Formula	Space group	Method	Electron band mass [mₑ]
Sn3Pb2S8	#12	r²SCAN+rVV10	0.67
PdRaTeO6	#149	r2SCAN	2.00